## TaIr2Pd (P4/mmm)
r²SCAN results
quadrupole coupling size (Pd): 35.0 MHz
highest NQR line (Pd): 10.5 MHz

## tetragonal CrInMgO₄ (P4₁22)
r2SCAN+U results
quadrupole coupling size (In): 84.9 MHz
highest NQR line (In): 14.0 MHz
field gradient Vzz (Cr): -0.50 ×10²¹ V/m²
field gradient's asymmetry (Cr): 0.29
quadrupole coupling size (Cr): 1.82 MHz
highest NQR line (Cr): 0.922 MHz

## monoclinic ZrCu₂Rb₂Se₄ (C2/m)
r2SCAN+rVV10 results
quadrupole coupling size (Cu): 7.55 MHz
highest NQR line (Cu): 4.17 MHz
field gradient Vzz (Zr): -3.91 ×10²¹ V/m²
field gradient's asymmetry (Zr): 0.32
quadrupole coupling size (Zr): 16.6 MHz
highest NQR line (Zr): 4.90 MHz

## Ba4HfTi3O12 (I4mm)
r²SCAN results
quadrupole coupling size (Hf): 410 MHz
highest NQR line (Hf): 87.8 MHz

## MnPdSb6 (C2/m)
r2SCAN+rVV10 results
quadrupole coupling size (Pd): 16.3 MHz
highest NQR line (Pd): 4.86 MHz

## tetragonal Pt₃ZrCa₂Si₄ (P4̄m2)
r²SCAN results
quadrupole coupling size (Zr): 13.3 MHz
highest NQR line (Zr): 4.00 MHz

## LiNi3Ge (Cmcm)
r²SCAN results
quadrupole coupling size (Ge): 2.98 MHz
highest NQR line (Ge): 0.495 MHz

## monoclinic Nb₂NiCa₂O₈ (C2/c)
r2SCAN+U results
quadrupole coupling size (Ni): 8.46 MHz
highest NQR line (Ni): 4.23 MHz
field gradient Vzz (Nb): 3.74 ×10²¹ V/m²
field gradient's asymmetry (Nb): 0.69
quadrupole coupling size (Nb): 28.9 MHz
highest NQR line (Nb): 4.63 MHz

## monoclinic BiAu₈Sr₂ (C2/m)
r²SCAN results
quadrupole coupling size (Bi): 459 MHz
highest NQR line (Bi): 76.4 MHz

## hexagonal InAgCa (P6̄2m)
r²SCAN results
quadrupole coupling size (In): 93.6 MHz
highest NQR line (In): 15.6 MHz

## monoclinic TaCoSrO₅ (C2/c)
r2SCAN+U results
quadrupole coupling size (Co): 150 MHz
highest NQR line (Co): 31.8 MHz
field gradient Vzz (Ta): -10.7 ×10²¹ V/m²
field gradient's asymmetry (Ta): 0.35
quadrupole coupling size (Ta): 824 MHz
highest NQR line (Ta): 174 MHz

## monoclinic ordered Ba₀.₅Sr₀.₅As₂ (Pm)
r2SCAN+rVV10 results
quadrupole coupling size (Sr): 10.7 MHz
highest NQR line (Sr): 1.67 MHz

## MgZr2TiC (P4/mmm)
r²SCAN results
quadrupole coupling size (Zr): 87.4 MHz
highest NQR line (Zr): 26.2 MHz
field gradient Vzz (Ti): -12.3 ×10²¹ V/m²
field gradient's asymmetry (Ti): 0.00
quadrupole coupling size (Ti): 73.6 MHz
highest NQR line (Ti): 15.8 MHz

## monoclinic CoCaF₅ (C2/m)
r2SCAN+U results
quadrupole coupling size (Co): 184 MHz
highest NQR line (Co): 39.4 MHz

## monoclinic CuLaF₅ (C2/c)
r2SCAN+U results
quadrupole coupling size (Cu): 131 MHz
highest NQR line (Cu): 68.3 MHz

## orthorhombic BiAu₂Sr₂ (Immm)
r2SCAN+rVV10 results
quadrupole coupling size (Bi): 487 MHz
highest NQR line (Bi): 80.8 MHz

## tetragonal Zn₄Pt₃PdLa₂ (P4̄m2)
r²SCAN results
quadrupole coupling size (Pd): 143 MHz
highest NQR line (Pd): 42.8 MHz

## tetragonal PtCoSc₂ (P4/mmm)
r²SCAN results
quadrupole coupling size (Co): 13.4 MHz
highest NQR line (Co): 2.87 MHz

## tetragonal InAs (P4₂/mnm)
r2SCAN+rVV10 results
quadrupole coupling size (As): 6.86 MHz
highest NQR line (As): 3.69 MHz

## CsSbBrF3 (P-1)
r²SCAN results
quadrupole coupling size (Sb): 414 MHz
highest NQR line (Sb): 123 MHz
field gradient Vzz (Br): -10.8 ×10²¹ V/m²
field gradient's asymmetry (Br): 0.20
quadrupole coupling size (Br): 80.8 MHz
highest NQR line (Br): 40.6 MHz

## orthorhombic GaFe₃V (Cmcm)
r²SCAN results
quadrupole coupling size (Ga): 0.852 MHz
highest NQR line (Ga): 0.434 MHz

## tetragonal SnZr₂Hf (P4/mmm)
r²SCAN results
quadrupole coupling size (Zr): 29.5 MHz
highest NQR line (Zr): 8.75 MHz
field gradient Vzz (Sn): -1.66 ×10²¹ V/m²
field gradient's asymmetry (Sn): 0.00

## VOF (Pnma)
r2SCAN+U results
quadrupole coupling size (O): 0.891 MHz
highest NQR line (O): 0.241 MHz
field gradient Vzz (F): -8.15 ×10²¹ V/m²
field gradient's asymmetry (F): 0.49

## Cu2MgSnS4 (I-42m)
r²SCAN results
quadrupole coupling size (S): 19.7 MHz
highest NQR line (S): 9.88 MHz